Within DFT (r2SCAN), LiAg2Ge (space group Fm-3m) is found to have a shear modulus G of 24.7 GPa, a Young modulus of 66.9 GPa, a Poisson's ratio of 0.35, a calculated density of 7.62 g/cm3, a hydrostatic bulk modulus of 76.0 GPa and a universal anisotropy index A^U of 6.2.
zinc blende beryllium polonide was studied in DFT (r2SCAN), where its shear modulus G equals 34.6 GPa, its Young modulus equals 84.6 GPa, its Poisson's ratio equals 0.22, its calculated density equals 7.16 g/cm3, its hydrostatic bulk modulus equals 50.7 GPa and its universal anisotropy index A^U equals 0.34. In experiments on it, the density is 7.3 g/cm³ (sphalerite).